{"compound": "TiTaO₄", "space_group": "I-4m2", "method": "MACE-MPA-0 (machine-learned potential)", "bulk modulus [GPa]": 124}
{"compound": "Sr₂RuSnO₆", "space_group": "Fm-3m", "method": "MACE-MPA-0 (machine-learned potential)", "bulk modulus [GPa]": 145}
{"compound": "LuCoMnSi2", "space_group": "I-4m2", "method": "SevenNet-0 (machine-learned potential)", "bulk modulus [GPa]": 146}
{"compound": "Te", "space_group": "Pm-3m", "experimental value": "Te (P3121): bulk modulus = 23 GPa (298 K, isothermal)", "method": "DFT (LDA)", "bulk modulus [GPa]": 59}
{"compound": "AlAg", "space_group": "R-3m", "method": "EAM (force field)", "remark": "doubtful: it relaxed to a cell whose proportions differ from the given one's by over 8%", "bulk modulus [GPa]": 109}
{"compound": "TiNbAl₆", "space_group": "Cmmm", "method": "PET-OMat-S (machine-learned potential)", "bulk modulus [GPa]": 115}
{"compound": "RuIrGeSi", "space_group": "P4mm", "method": "DFT-PBEsol", "bulk modulus [GPa]": 241}
{"compound": "L12 AgAu3", "space_group": "Pm-3m", "method": "DFT-PBEsol", "bulk modulus [GPa]": 161}
{"compound": "PrTl₃", "space_group": "Pm-3m", "method": "DFT-PBE", "remark": "not the ground state", "bulk modulus [GPa]": 41}
{"compound": "HfTi₂NbSi₈", "space_group": "Amm2", "method": "SevenNet-l3i5 (machine-learned potential)", "bulk modulus [GPa]": 149}
{"compound": "bcc Nb", "experimental value": "bulk modulus = 170.2 GPa (300 K)", "method": "optB86b-vdW", "bulk modulus [GPa]": 180}
{"compound": "PtSb2", "space_group": "P-3m1", "method": "PBE+D3(BJ)", "bulk modulus [GPa]": 81}
{"compound": "Mo₂Fe₂NiSi₄", "space_group": "P3m1", "method": "MACE-MPA-0 (machine-learned potential)", "bulk modulus [GPa]": 164}
{"compound": "MnV₂RuO₆", "space_group": "R3", "method": "PET-OMat-S (machine-learned potential)", "bulk modulus [GPa]": 164}
{"compound": "Rb₂Sn₂O₅", "space_group": "P4/mmm", "method": "DFT-PBE", "bulk modulus [GPa]": 66}
{"compound": "TiNbGe₂", "space_group": "Amm2", "method": "DFT-PBEsol", "bulk modulus [GPa]": 149}
{"compound": "cubic CaSnO₃", "experimental value": "CaSnO3 (GdFeO3-type perovskite, Pnma): bulk modulus = 163 GPa (isothermal, from high-pressure compression)", "method": "DFT-PBEsol", "bulk modulus [GPa]": 139}
{"compound": "GaAlN₂", "space_group": "R-3m", "method": "PET-OMAD-S (machine-learned potential)", "bulk modulus [GPa]": 253}
{"compound": "RhIr₃O₈", "space_group": "P2/m", "method": "MACE-MPA-0 (machine-learned potential)", "bulk modulus [GPa]": 237}
{"compound": "Ir2NiCu3", "space_group": "P-3m1", "method": "MACE-MPA-0 (machine-learned potential)", "bulk modulus [GPa]": 203}
{"compound": "SnGe", "space_group": "P6₃/mmc", "method": "DFT-PBE", "bulk modulus [GPa]": 48}
{"compound": "InGaAlP3", "space_group": "P3m1", "method": "GFN1-xTB (tight binding)", "bulk modulus [GPa]": 71}
{"compound": "BaCaZn₂Ge₂", "space_group": "P-6m2", "method": "DFT-PBE", "bulk modulus [GPa]": 43}
{"compound": "MgCu2-type CaAl₂", "experimental value": "bulk modulus = 47 GPa", "method": "DFT-PBE", "bulk modulus [GPa]": 56}
{"compound": "SnSi₃C₄", "space_group": "P-43m", "method": "DFT-PBEsol", "bulk modulus [GPa]": 196}
{"compound": "NbTiN₂", "space_group": "P4/mmm", "method": "rev-vdW-DF2", "bulk modulus [GPa]": 298}
{"compound": "B₄SbAs₃", "space_group": "P-43m", "method": "DFT-PBEsol", "bulk modulus [GPa]": 129}
{"compound": "Sr₃PbF₈", "space_group": "Pm-3m", "method": "DFT-PBE", "bulk modulus [GPa]": 66}
{"compound": "Bi₅PSe₃Te₃", "space_group": "P3m1", "method": "GFN1-xTB (tight binding)", "bulk modulus [GPa]": 71}
{"compound": "SnSi2Ge3", "space_group": "P3m1", "method": "PET-MAD-S 1.6 (machine-learned potential)", "bulk modulus [GPa]": 67}
{"compound": "NiSe", "space_group": "F-43m", "method": "DFT-PBEsol", "bulk modulus [GPa]": 104}
{"compound": "Co₅Cu₃", "space_group": "Fmm2", "method": "SevenNet-0 (machine-learned potential)", "bulk modulus [GPa]": 150}